Calculations on the band of the Hf-O stretch of OH bonded to Hf (one mode per cell) at the reacting site after the step O-HfCl3* + H2O → O-HfCl2(OH)* + HCl (earlier: HfCl4 binds at O-H and loses Cl as HCl) on α-cristobalite SiO2(101) with 4.9 single silanols per nm² (1.6 nm² cell) with PBEsol (remark: the product may have lower forms) yield a d_avg of the bonds involved in the stretching mode of 2.006 angstrom. With r2SCAN + harmonic transition-state theory, we obtain for a near-interface Si dangling bond backed by three Si, Si₂N₂O on Si(001) (1.0 Å into the Si from interface 2, total charge 0, reaction: Si-H → H in one of that atom's back bonds) (remark: one path at one site in one model; only H's modes are counted; no tunnelling; the same calculation in HSE06 missed its lab check) a k_H/k_D for the forward reaction at 125 °C of 1.9, a k_H/k_D for the forward reaction at 400 °C of 1.6, a reverse-rate isotope ratio, H over D, at T = 125 °C of 1.5 and a reverse-rate isotope ratio, H over D, at T = 400 °C of 1.4. With ωB97M-V without VV10//ωB97X-D3(BJ), we obtain for gaseous Ni(CO)2(PF3) (name: dicarbonyl(trifluorophosphine)nickel) a dipole moment μ of 0.65 D. With rev-vdW-DF2, we obtain for the reaction MoH2(Cp)* → MoH(Cp)* + H* on Mo(111) a stretched Mo-H bond length in the TS geometry (bond breaking) of 2.52 angstrom, a TS imaginary mode frequency with a frozen slab (absolute value) of 343 1/cm, a Q_ads^TS (Bader, net) of -0.69 e and a ZPVE correction to the forward barrier height of -0.04 eV.